First-principles data

| compound | system | functional | remark | result |
|---|---|---|---|---|
| the aqueous cleavage of the Si-O bond of Si(OSiH3)(OH)2-OSiH3 (a cluster model of SiO2) by HF2⁻ | 6 further explicit waters, etchant at 1 mol/L, associative path | r2SCAN-D4/SMD//B3LYP-D4 | this method missed its lab check | G_rel of the reactant complex (RC) at 25 °C, with the infinitely separated reactants set to zero 9.0 kJ/mol; relative Gibbs energy of TS1 (Si-F formation, 25 °C, separated reactants taken as zero) 35.1 kJ/mol; free-energy difference at 25 °C (first intermediate, an adduct, minus separated reactants) 32.5 kJ/mol; Gibbs free energy change from the separated reactants to the second intermediate, an adduct, at 25 °C 33.9 kJ/mol; Gibbs free energy of TS3 (Si-O bond cleavage) relative to the separated reactants at 25 °C 34.2 kJ/mol; G(product complex) − G(separated reactants) at 25 °C 13.5 kJ/mol |
| aqueous cleavage of the Sn-O bond of Sn(CH3)2(OH)-OSn(OH)2CH3 (a cluster model of a tin-oxo resist) by acid hydrolysis with H3O⁺ | reactants plus 3 explicit H2O, etchant conc. 1 M, hydrolysis route | ωB97M-V/C-PCM//B3LYP-D4 | this method missed its lab check; includes the metal's uptake of water; the metal may hold too few waters; forms with a further bridge, which can be much lower, were left out | G_rel of the reactant complex (RC) at 25 °C, with the infinitely separated reactants set to zero -42.3 kJ/mol; G(product complex) − G(separated reactants) at 25 °C -37.6 kJ/mol |
| NH₃-promoted aqueous-phase hydrolysis of the Ge-Si linkage in the GeH(SiH₃)₂-SiH₃ cluster representing SiGe | direct mechanism with no adduct intermediate, 3 additional explicit waters, etchant concentration 1 mol/L | LC-ωPBE-D3(BJ)/SMD//B3LYP-D4 | this method missed its lab check | G_rel of the reactant complex (RC) at 25 °C, with the infinitely separated reactants set to zero 23.7 kJ/mol; free energy of activation for the first step (Ge–O bond formation with Ge–Si bond scission and H transfer) measured from the separated reactants at 25 °C 188.0 kJ/mol; Gibbs energy with respect to the infinitely separated reactants of the intermediate with the bond cleaved and a new group attached to the centre at 25 °C 162.2 kJ/mol; ΔG of TS2 vs. separated reactants (H transfer, 25 °C) 166.4 kJ/mol; G(product complex) − G(separated reactants) at 25 °C 44.9 kJ/mol |
| oxidation of the Si-Si bond in the SiGeSn cluster model Si(SiH₃)(SnH₃)(OH)-SiH₃ by aqueous H₂O₂ | 3 additional explicit water molecules, 1 M etchant, stepwise oxidation | LC-ωPBE-D3(BJ)/SMD//B3LYP-D4 | this method missed its lab check | G_rel of the reactant complex (RC) at 25 °C, with the infinitely separated reactants set to zero 23.8 kJ/mol; Gibbs free energy difference ΔG at 25 °C of transition state 1 (Si-O formation accompanied by H transfer) with respect to the sum of the isolated reactants 71.6 kJ/mol; Gibbs free energy of the intermediate (adduct) relative to the separated reactants at 25 °C 80.8 kJ/mol; ΔG(TS2) vs. separated reactants (Si–O forming, Si–Si and O–O breaking, 2 H transfers, 25 °C) 137.8 kJ/mol; G(product complex) − G(separated reactants) at 25 °C -488.7 kJ/mol |
| aqueous-phase reaction of OH⁻ with Si(SiH₃)F₂-SiH₃ (Si cluster model) that breaks the Si-Si bond | no additional explicit H2O molecules, 1 mol/L etchant, associative route | DLPNO-CCSD(T)/CBS//B3LYP-D4 plus ωB97M-V/SMD solvation | this method missed its lab check; with so few waters the separated reactants lie too high, so the etchant seems too reactive | G_rel of the reactant complex (RC) at 25 °C, with the infinitely separated reactants set to zero 18.5 kJ/mol; free-energy difference at 25 °C (first intermediate, an adduct, minus separated reactants) -101.3 kJ/mol; free energy of the Si–Si cleavage transition state TS2 at 25 °C relative to the reactants at infinite separation -68.9 kJ/mol; Gibbs free energy of the second intermediate (bond cleaved, new group on the central atom) relative to the separated reactants at 25 °C -82.5 kJ/mol; G(product complex) − G(separated reactants) at 25 °C -183.9 kJ/mol |
| aqueous reaction SiF₃-N(SiH₃)₂ + OH⁻ (Si–N scission, SiN_x cluster model) | no additional explicit H2O molecules, 1 mol/L etchant, associative route | ωB97M-V/C-PCM//B3LYP-D4 | this method missed its lab check; with so few waters the separated reactants lie too high, so the etchant seems too reactive | G_rel of the reactant complex (RC) at 25 °C, with the infinitely separated reactants set to zero 18.8 kJ/mol; Gibbs free energy of the intermediate (adduct) relative to the separated reactants at 25 °C -166.9 kJ/mol; G(TS2) − G(separated reactants) for Si–N bond breaking with H transfer at 25 °C -70.8 kJ/mol; G(product complex) − G(separated reactants) at 25 °C -138.2 kJ/mol |
| Si–H bond cleavage in Si(OH)₃-H by NH₂O⁻ in aqueous solution | associative pathway, 3 additional explicit waters, etchant concentration 1 mol/L | PBE0-D3(BJ)/SMD//B3LYP-D4 | this method missed its lab check | G_rel of the reactant complex (RC) at 25 °C, with the infinitely separated reactants set to zero -32.1 kJ/mol; relative Gibbs energy of TS1 (Si-O formation, 25 °C, separated reactants taken as zero) 11.6 kJ/mol; free-energy difference at 25 °C (first intermediate, an adduct, minus separated reactants) 3.0 kJ/mol; G_rel(TS2) at 25 °C (Si–H bond rupture, isolated reactants = 0) 37.8 kJ/mol; Gibbs free energy of the second intermediate (bond cleaved, new group on the central atom) relative to the separated reactants at 25 °C 8.1 kJ/mol; G(product complex) − G(separated reactants) at 25 °C -86.8 kJ/mol |
| the aqueous cleavage of the Si-N bond of Si(NH2)3-NH2 (a cluster model of silicon nitride) by OH⁻ | 4 further explicit waters, etchant at 1 mol/L, associative path | r2SCAN-D4/SMD//B3LYP-D4 | this method missed its lab check | G_rel of the reactant complex (RC) at 25 °C, with the infinitely separated reactants set to zero 19.3 kJ/mol; relative Gibbs energy of TS1 (Si-O formation, 25 °C, separated reactants taken as zero) 56.8 kJ/mol; free-energy difference at 25 °C (first intermediate, an adduct, minus separated reactants) 29.5 kJ/mol; Gibbs free energy change from the separated reactants to the second intermediate, an adduct, at 25 °C 5.5 kJ/mol; Gibbs free energy of TS3 (Si-N bond cleavage) relative to the separated reactants at 25 °C 9.4 kJ/mol; G(product complex) − G(separated reactants) at 25 °C -53.5 kJ/mol |
| wet-etch step in which aqueous OH⁻ breaks the Si-Ge bond of the SiGe cluster model SiH₂(GeH₃)-GeH₃ | associative pathway, 6 additional explicit waters, etchant concentration 1 mol/L | ωB97M-V/C-PCM//B3LYP-D4 | this method missed its lab check | G_rel of the reactant complex (RC) at 25 °C, with the infinitely separated reactants set to zero 44.4 kJ/mol; relative Gibbs energy of TS1 (Si-O formation, 25 °C, separated reactants taken as zero) 49.0 kJ/mol; free-energy difference at 25 °C (first intermediate, an adduct, minus separated reactants) 19.2 kJ/mol; G_rel(TS2) at 25 °C (Si–Ge bond rupture, isolated reactants = 0) 49.4 kJ/mol; Gibbs free energy of the second intermediate (bond cleaved, new group on the central atom) relative to the separated reactants at 25 °C 9.9 kJ/mol; ΔG(separated reactants → H-transfer TS3) at 25 °C 19.2 kJ/mol |
| aqueous cleavage of the Si-O bond of Si(OH)2-O in the ring Si(OH)2O(SiH2O)4 (a cluster model of SiO2) by HF with HCl | 3 additional explicit water molecules, 1 M preassociated etchant, associative pathway | PBE0-D3(BJ)/SMD//B3LYP-D4 | this method missed its lab check | G_rel of the reactant complex (RC) at 25 °C, with the infinitely separated reactants set to zero 12.4 kJ/mol; Gibbs free energy difference ΔG at 25 °C of transition state 1 (Si-F formation accompanied by H transfer) with respect to the sum of the isolated reactants 62.3 kJ/mol; free-energy difference at 25 °C (first intermediate, an adduct, minus separated reactants) 44.0 kJ/mol; Gibbs free energy change from the separated reactants to the second intermediate, an adduct, at 25 °C 41.1 kJ/mol; Gibbs free energy of TS3 (Si-O bond cleavage) relative to the separated reactants at 25 °C 45.8 kJ/mol; G(product complex) − G(separated reactants) at 25 °C 2.2 kJ/mol |
| O–O-preserving pathway for Zr–N cleavage by H₂O₂(aq) in a ZrF₃-NH₂ cluster representing the oxidized surface of zirconium nitride | plus 3 explicit H2O, etchant conc. 1 M, route beginning with attachment of the incoming group to the metal | PBE0-D3(BJ)/SMD//B3LYP-D4 | this method missed its lab check; includes the metal's uptake of water; the metal may hold too few waters | G_rel of the reactant complex (RC) at 25 °C, with the infinitely separated reactants set to zero -126.5 kJ/mol; relative Gibbs energy of TS1 (Zr-O formation, 25 °C, separated reactants taken as zero) -105.0 kJ/mol; ΔG(INT1) at 25 °C relative to separated reactants (scissile bond intact, incoming non-water ligand coordinated to the metal) -113.9 kJ/mol; relative Gibbs energy of TS2 (3 H transfers, 25 °C, separated reactants = 0) -102.6 kJ/mol; G_rel of intermediate 2 after coordination of a new non-water ligand to the metal and before bond cleavage (25 °C, reference: separated reactants) -144.3 kJ/mol; Gibbs free energy of TS3 (Zr-N bond cleavage) relative to the separated reactants at 25 °C -87.2 kJ/mol |
| Ti-N bond-breaking reaction in wet etching of an oxidized titanium nitride surface (modeled as the cluster TiF₃-NHTi(OH)₃) by aqueous HF₂⁻ | plus 3 explicit H2O, etchant conc. 1 M, route beginning with attachment of the incoming group to the metal | ωB97M-V/C-PCM//B3LYP-D4 | this method missed its lab check; includes the metal's uptake of water; the metal may hold too few waters; forms with a further bridge, which can be much lower, were left out | G_rel of the reactant complex (RC) at 25 °C, with the infinitely separated reactants set to zero -92.3 kJ/mol; Gibbs free energy difference ΔG at 25 °C of transition state 1 (Ti-F formation accompanied by H transfer) with respect to the sum of the isolated reactants -53.4 kJ/mol; Gibbs free energy of the intermediate (bond intact, new non-water ligand on the metal) relative to the separated reactants at 25 °C -120.6 kJ/mol; G_rel(TS2) at 25 °C (Ti–N bond rupture, isolated reactants = 0) -71.4 kJ/mol; G(product complex) − G(separated reactants) at 25 °C -216.1 kJ/mol |
| the aqueous cleavage of the Hf-O bond of HfF3-OHf(OH)3 (a cluster model of HfO2) by water | 3 further explicit waters, in pure water, hydrolysis | PBE0-D3(BJ)/SMD//B3LYP-D4 | this method missed its lab check; includes the metal's uptake of water; the metal may hold too few waters; forms with a further bridge, which can be much lower, were left out | G_rel of the reactant complex (RC) at 25 °C, with the infinitely separated reactants set to zero -111.0 kJ/mol; ΔG(separated reactants → TS) at 25 °C for Hf–O rupture -53.0 kJ/mol; G(product complex) − G(separated reactants) at 25 °C -75.1 kJ/mol |
| cleavage of the In–P bond by HF in water for the In(OH)₂(H₂O)-PH₂ cluster model of InP | +1 explicit H₂O, etchant 1 mol/L, metal coordinates the incoming group first | ωB97M-V/SMD//B3LYP-D4 | this method missed its lab check; includes the metal's uptake of water; the metal may hold too few waters | G_rel of the reactant complex (RC) at 25 °C, with the infinitely separated reactants set to zero -14.0 kJ/mol; free energy of activation for step 1 (hydrogen transfer) relative to the separate reactants at 25 °C 66.2 kJ/mol; ΔG_INT1 vs. separate reactants (bond unbroken, no new ligand other than H2O on the metal, 25 °C) 29.9 kJ/mol; Gibbs energy at 25 °C of the second transition state, where the indium–fluorine bond forms, referenced to infinitely separated reactants 57.7 kJ/mol; G_rel of intermediate 2 after coordination of a new non-water ligand to the metal and before bond cleavage (25 °C, reference: separated reactants) 6.0 kJ/mol; Gibbs free energy of TS3 (In-P bond cleavage) relative to the separated reactants at 25 °C 7.6 kJ/mol |
| aqueous oxidation of the Si-P bond of SiH2(OH)-PH2 (a cluster model of phosphorus-doped silicon) by H2O2 with HF | stepwise oxidation by 1 molar preassociated etchant with 3 added explicit waters | DLPNO-CCSD(T)/CBS//B3LYP-D4 plus ωB97M-V/SMD solvation | this method missed its lab check | G_rel of the reactant complex (RC) at 25 °C, with the infinitely separated reactants set to zero 23.9 kJ/mol; Gibbs energy change at 25 °C on going from the separated reactants to transition state 1 (Si-O formation accompanied by 2 H transfers) 56.4 kJ/mol; Gibbs free energy of the intermediate (adduct) relative to the separated reactants at 25 °C 46.4 kJ/mol; ΔG of the second saddle point relative to separated reactants, P-O bond formation, Si-P and O-O bond rupture, 3 H transfers, 25 °C 85.4 kJ/mol; G(product complex) − G(separated reactants) at 25 °C -434.2 kJ/mol |
| Si–Si scission by aqueous NH₄⁺/HF₂⁻ in Si(SiH₃)₃-SiH₃ (Si cluster model) | 3 additional explicit water molecules, 1 M preassociated etchant, direct pathway without adduct formation | LC-ωPBE-D3(BJ)/SMD//B3LYP-D4 | this method missed its lab check | G_rel of the reactant complex (RC) at 25 °C, with the infinitely separated reactants set to zero 28.8 kJ/mol; transition-state Gibbs energy measured from the separated reactants, for formation of the Si-F bond, breaking of the Si-Si bond and transfer of H, 25 °C 153.3 kJ/mol; G(product complex) − G(separated reactants) at 25 °C -12.3 kJ/mol |